| Formula | Space group | Functional | Average volume per atom [A^3/atom] |
|---|---|---|---|
| Zr2W | C2/m | DFT (r2SCAN) | 20.4 |